Calculated properties

Task: estimate the DFT (r2SCAN) result for the (111) facet of GaRh$_{3}$ [#221] (t$_{film}$ = 8.8 Å).
Answer: work function 4.94 eV

Q: What does DFT (PBEsol) give for the (10-11) surface of Fe2Sb3 [R-3c] (7.8 Å film)?
A: The work function is 4.54 eV.

Q: What does DFT (PBEsol) give for the (100) surface of Hf5C4N [I4/m] (10.9 Å film)?
A: The work function is 3.57 eV.

Q: What does mBEEF give for a slab cut parallel to the (0001) plane of ZnPt$_{6}$La$_{2}$ (thickness t ≈ 12 Å (ordered-cell indices), Ir substitution at the outermost Pt sites)?
A: The work function is 5.64 eV.

Q: What does DFT (PBEsol) give for the (010) surface of Hf3PTe3 [P21/m] (3.8 Å film)?
A: The work function is 4.23 eV.

Task: estimate the DFT (r2SCAN) result for the (110) surface of Ti3Ni5 [P4/mmm] (10.8 Å film).
Answer: work function 4.32 eV

Task: estimate the HISS result for the (11$\bar{2}$0) facet of GaPt$_{2}$Mg [#194] (t$_{film}$ = 10.6 Å).
Answer: work function 4.67 eV

Q: What does optB88-vdW give for the V$_\text{Se}^{×}$ defect (site 1 of 5) in a sheet of TaHf$_{2}$SSe$_{5}$ (periodic cell with 27 atoms)?
A: The work function is 5.08 eV.